First-principles data

Calculations on Ti(C<sub>2</sub>H<sub>5</sub>)F<sub>3</sub>(ads) → Ti(C<sub>2</sub>H<sub>4</sub>)F<sub>3</sub>(ads) + H(ads) on Al-terminated Al<sub>3</sub>Ti(110) with optB88-vdW//rev-vdW-DF2 (remark: this method puts whole depositions too far uphill) yield a reaction energy (each species adsorbed separately) of 0.44 eV.

Calculations on SiH<sub>3</sub>CH<sub>3</sub>* → CH<sub>3</sub>* + SiH<sub>3</sub>* on Si-terminated tetragonal MoSi<sub>2</sub>(112) with harmonic transition-state theory on RPBE//rev-vdW-DF2 (remark: the surface itself rearranges; the reactant is unbound in this method, so this means little) yield a log10 of the forward rate constant in s⁻¹ (200 °C) of -4.3, a log10 of the forward rate constant in s⁻¹ (300 °C) of -1.6 and a log10 of the forward rate constant in s⁻¹ (400 °C) of 0.3.

Calculations on N_O-H complex near the a-Al<sub>2</sub>O<sub>3</sub>/a-InGaZnO<sub>4</sub> interface (z = 2.5 Å into amorphous InGaZnO<sub>4</sub>, with z = 0 at interface 1) with HISS (remark: one site in one model; shallow levels aren't counted; the passivant doesn't stay bonded at the defect; includes a wider rearrangement of the stack) yield a stable charge with the Fermi level at the VBM of amorphous InGaZnO4 of 4 e and a stable charge with the Fermi level at the CBM of amorphous InGaZnO4 of 0.00 e.

Calculations on gaseous RhClBr⁺ (triplet, cation of: bromochlororhodium) with ωB97M-V//ωB97X-D3(BJ) (remark: a ground state's spin is unsure) yield an electronic energy of the quintet relative to the triplet of 0.10 eV.

With transition-state theory on optB88-vdW//r²SCAN+rVV10, we obtain for the reaction [C4H9S]* + Zr(NMe2)4 → NMe2* + [C4H9S]Zr(NMe2)3 (Zr(NMe2)4 = tetrakis(dimethylamido)zirconium) at a full inhibitor layer of butanethiol (bound by BuSH → C4H9S* + ½ H2; 5.6 per nm²) on clean TiN(100) (A = 1.78 nm², P = 10 Pa) (remark: not checked against measurements; from a constrained structure, not a true saddle; the reference layer relaxed to a lower form; with estimated vibrations) a log10 of the rate constant of the reaction from the adsorbed state in s⁻¹ (250 °C) of -54.8.

With RPBE//rev-vdW-DF2, we obtain for the reaction H2* → 2 H* on Al-terminated θ-CuAl2(001) precovered with 15.7 Al per nm² (1.46 nm² cell) (remark: the surface itself rearranges) a reverse activation barrier from the separately adsorbed products of 0.95 eV, an energy of the transition state relative to the gas-phase reactant of 0.83 eV and an energy of the transition state less that on the clean surface, both relative to the gas of 0.09 eV.

Calculations on the aqueous cleavage of the Si-H bond of Si(BH3⁻)(SiH3)(OH)-H (a cluster model of silicon with boron) by F⁻ (3 additional explicit water molecules, 1 M etchant, associative pathway, not the lowest path found) with LC-ωPBE-D3(BJ)/SMD//B3LYP-D4 (remark: this method missed its lab check; continuum solvation is poor at so high a charge) yield a Gibbs energy barrier at 25 °C (largest rise from the reactants or any minimum reached first) of 117.9 kJ/mol.

With LDA, we obtain for h-BN-like GaN with 50% In substitution on the cation sublattice, layers constrained to be planar (unstressed, disorder represented by a single Ga<sub>24</sub>In<sub>24</sub>N<sub>48</sub> quasirandom cell) (remark: not checked against measurements) an energy relative to the wurtzite phase of 379.1 meV per formula unit.